When KLaCo3Ge3 (P4/nmm) is calculated with r2SCAN+rVV10, the formation energy per atom is -0.3 eV/atom.